near-interfacial C DB (three back bonds to Si) with added H in model 2 of a stack of SiO2 on {0001}-oriented 4H-SiC, 0.9 Å inside 4H-SiC from interface 2, SiO2/4H-SiC on the (000-1) C face by hybrid DFT (HSE06) (remark: one site in one model; a lower structure may be missing; this method missed its lab check) -> binding energy (positive if bound) relative to interstitial H 7.2 Å into the 4H-SiC (Fermi level at the VBM of 4H-SiC) 2.70 eV, binding energy (positive if bound) relative to interstitial H 7.2 Å into the 4H-SiC (Fermi level at mid-gap of 4H-SiC) 4.27 eV, binding energy (positive if bound) relative to interstitial H 7.2 Å into the 4H-SiC (Fermi level at the CBM of 4H-SiC) 1.89 eV
free-standing rutile (P42/mnm) TiO2(001) slab with 10 cation layers, 2×2 in-plane cell, uptake of 2 NH3 per face per 84 Å² by r2SCAN+rVV10 (remark: not checked against measurements; sensitive to the arrangement of H; the k-mesh can miss a band edge) -> ionisation potential averaged over the two faces 5.58 eV, χ (mean of both faces) 3.16 eV, calculated energy band gap (counting any surface states) 2.4 eV
orthorhombic antipolar Hf0.5Zr0.5O2 (space group No. 61, Pbca) containing silicon on 6.25% of its cation sites, on a (001) polar-phase template at 0% epitaxial strain, in its own energetically favored orientation, one Hf15Zr15Si2O64 quasirandom configuration by r2SCAN+rVV10 -> Si effective coordination number 3.9, average length of bonds to Si 1.679 Å, Hf effective coordination number 6.7, average length of bonds to Hf 2.138 Å, Zr effective coordination number 6.7, average length of bonds to Zr 2.149 Å
non-crystalline Al2O3 with 7.2 surface OH groups per square nanometer, reaction GeCl4 → GeCl3* + Cl*, slab cell with a surface area of 1.11 nm² by optB88-vdW//r2SCAN+rVV10 (remark: r2SCAN+rVV10 missed its lab check on barriers; a lower path may exist; includes a surface proton's move; one patch of a glass that a learned potential made; the saddle may be that of another motion; the slab has a lower form) -> activation barrier from the adsorbed state 0.89 eV